DFT (PBEsol) gives Zn2Ni6N in Fm-3m (remark: without LO-TO splitting) a highest optical phonon frequency at Γ of 636 cm-1. PET-OMAD-S (machine-learned potential) gives La2Pd2GaAs in P-6m2 a VRH shear modulus G of 13.91 GPa, a polycrystalline Young's modulus (Hill) of 39.47 GPa, a single-crystal elastic constant C11 of 131.2 GPa, a single-crystal elastic constant C12 of 107.6 GPa, a single-crystal elastic constant C13 of 62.33 GPa and a single-crystal elastic constant C33 of 75.36 GPa. r²SCAN+SOC gives Ir2TaMg in I4/mmm a volume per atom of 15.4 Å^3/atom. HSE06+D3(BJ) predicts that LiBiOSe in P4/nmm has a ΔHf of -1.18 eV atom⁻¹. vdW-DF-C09 predicts that Rh2MgSi in Fm-3m has a volume per atom of 13.3 Å^3/atom. DFT (PBEsol) predicts that KSbTe2 in R3m has a reciprocal of the direction-averaged inverse hole effective mass of 0.774 m₀, a VRH shear modulus G of 15.37 GPa, a polycrystalline Young's modulus (Hill) of 39.18 GPa, a single-crystal elastic constant C11 of 49.56 GPa and a single-crystal elastic constant C12 of 19.23 GPa. DFT (PBEsol) gives Zr2As in I4/mmm (remark: without LO-TO splitting) a highest optical phonon frequency at Γ of 279 cm-1. DFT (r2SCAN) predicts that Mn4ZrHf in F-43m (uniaxially strained by +1% along [110]) (remark: doubtful) has a strain energy per atom of -9.075 meV per atom and a uniaxial stress (tension positive) of -2.688 GPa. hybrid DFT (HSE06) gives Al2PtRh in Pmmm a volume per atom of 13.7 Å^3/atom. HSE12 predicts that Ga2BAs3 in I-4m2 (+3% biaxial strain in the (001) plane, other dimensions held) has a calculated lowest direct bandgap of 1.407 eV. DFT-LDA predicts that PtCoGe in F-43m has a density of electronic states g(E) within roughly 0.2 eV on either side of the Fermi level of 0.600 states/eV per atom and an average band velocity magnitude at EF of 4.758 10⁵ m/s. DFT (r2SCAN) gives hexagonal LiO in P63/mmc (+2% biaxial strain in the (11-20) plane) an out-of-plane strain ε⊥ for the (11-20) orientation of -0.788 %. SOGGA11 predicts that B3N2P in Imm2 (+3.6% (100) biaxial strain) has a strain energy per atom of 42.22 meV per atom and a mean biaxial stress (tension positive) of 23.69 GPa. DFT (PBEsol) gives SnMn2S4 in Cmmm (+2.25% shear deformation between [010] and [100]) a lowest optical phonon frequency at Γ (imaginary shown as negative) of 69.50 cm-1. SOGGA gives InGa3Sb3As in Pmm2 (remark: without LO-TO splitting) a highest optical phonon frequency at Γ of 240 cm-1. DFT (PBEsol) predicts that MoAsP in C2/m has an elastic Debye temperature θD of 495.5 K. DFT (PBEsol) gives wurtzite-derived Mg2SbN3 in Cmc21 (uniaxially strained by -0.8% along [001]) a lowest optical phonon frequency at Γ (imaginary shown as negative) of 133.8 cm-1, a lattice thermal conductivity (κxx + κyy + κzz)/3 at room temperature of 36.99 W m⁻¹ K⁻¹ and an isotropic average of the lattice thermal conductivity tensor at room temperature in the absence of isotopic disorder of 38.31 W m⁻¹ K⁻¹. DFT (PBEsol) predicts that Cu4CaP2 in R-3m has a single-crystal elastic constant C33 of 148.9 GPa, a single-crystal elastic constant C44 of 36.23 GPa, a Poisson's ratio (Hill) of 0.346, a longitudinal sound velocity vl (polycrystalline) of 5.095 km/s, a polycrystalline transverse sound velocity of 2.470 km/s and an elastic Debye temperature θD of 340.1 K. PBEsol+D3(BJ)-ATM gives K2RbP in Fm-3m (remark: without LO-TO splitting) a highest optical phonon frequency at Γ of 154 cm-1. DFT (r2SCAN) gives VHfCN in P-6m2 (remark: doubtful) an intrinsic resistivity at 300 K of 52.8 μΩ cm. r²SCAN+D3(BJ) predicts that SnKFI2 in P21/m (-3% (001) biaxial strain) has a longest I–neighbour distance in the first coordination sphere of 3.151 Å and an out-of-plane strain ε⊥ for the (001) orientation of 2.954 %. DFT (r2SCAN) predicts that W3Mo3Nb4Ta2 in I4/mmm has a density of electronic states g(E) within roughly 0.4 eV on either side of the Fermi level of 0.729 states/eV per atom, a frequency of the highest optical mode at Γ in the computed cell of 249.0 cm-1 and a ΔH_mix relative to TaNb2Mo3 (P4/mmm) and TaNb2W3 (P4/mmm) of 0.702 meV per atom. DFT (PBEsol) predicts that AlIr2DyCa in C2 has an a-axis length of 6.967 Å, a length of lattice vector b of 8.629 Å, a lattice parameter c of 4.001 Å, a mass density of 10.35 g/cc, a mean distance to the closest neighbouring atom of 2.689 Å and an average bond length from Dy to its 15 closest atoms of 3.256 Å. hybrid DFT (HSE06) gives Mg4Sn3GeP8 in P1 a volume per atom of 24.2 Å^3/atom.